First-principles data

r²SCAN run on B20 RuGe (space group P213), (201) surface finished: surface formation energy = 1.8 J m⁻²
PBEsol+DMFT at 600 K with a fixed double counting, paramagnetic run on trigonal Al2Co3Fe (space group P-3m1), double counting: fixed, bands: pbesol, kelvin: 600 finished: paramagnetic DMFT band gap = 0.0 eV, largest long-lived local moment along one axis in paramagnetic DMFT = 2.50 Bohr magnetons, maximum root-mean-square z component of the instantaneous local moment in DMFT = 2.75 Bohr magnetons
derived from the RPA on the spins' coupling (on r²SCAN+U's orbitals) run on triclinic Li3Cr2P2O8F2 (space group P-1) (remark: too small to rank the orders) finished: magnitude of the RPA energy difference between FM and the most stable non-FM spin configuration = 0.6 meV per magnetic atom
r²SCAN run on L21 MnCo2Sb finished: magnetic moment per atom = 1.5 μB/atom
r²SCAN run on MnVTe3 (space group P-31c) finished: largest local moment = 4.15 Bohr magnetons, J_s = 0.54 T, unsigned degree of spin polarisation at E_F = 93 %, E(lowest non-FM order) − E(FM) = 32 meV per magnetic atom
r²SCAN run on LiPH2Se2 (space group C2/m) finished: G = 6 GPa, modulus of elasticity = 14 GPa
r²SCAN run on Cu2Al2SeS3 (space group C2), (101) surface finished: surface formation energy = 0.6 J m⁻²
diffusion Monte Carlo on cohesion (with LDA's fixed nodes) run on orthorhombic Al4SiC4 (space group Pnma) finished: E_coh (DMC) = 5.67 eV per atom
derived from r²SCAN and from AFQMC on cohesion (with the RPA's size correction) run on tetragonal barium tungstate finished: E_coh/V (AFQMC) = 0.3827 eV/Å³
r²SCAN+DMFT at 600 K with a fixed double counting run on orthorhombic Sn3FeMn2 (space group Cmmm) finished: DMFT magnetic-ion character of the band-edge states (lesser of the two edge values, 0 if there is no gap or a broad band defines it) = 0.00 %, average long-lived magnetic moment of the Mn atoms from DMFT = 2.77 Bohr magnetons
derived from G₀W₀@HSE06 run on rhombohedral YSb3Te6 (space group R3m) finished: G0W0 correction to the HSE06 band gap = 0.10 eV
r²SCAN run on trigonal WTiP2 (space group P-3m1), (10-10) facet finished: workfunction = 4.6 eV
r²SCAN run on tetragonal GaCo4Sr2Si3 (space group P4mm) finished: ρ = 5.57 g/cc, E_compound − E_competing phases = 50 meV per atom, cohesive energy of the solid = 4.32 eV per atom, density of states at the Fermi energy = 0.37 per eV per atom
r²SCAN+rVV10 run on trigonal CdMgSeS (space group P3m1) finished: magnetic moment per atom = 0.0 μB/atom
AMSET (on r²SCAN's bands) run on CdBe4Te5 (space group I-4m2) finished: electron mobility (μ_e) of the cell's absorber = 102.4 cm²/Vs, μ_h in the photovoltaic cell = 105.3 cm²/Vs
r²SCAN+rVV10 run on cubic NiCo3 (space group Pm-3m) finished: incompressibility = 222 GPa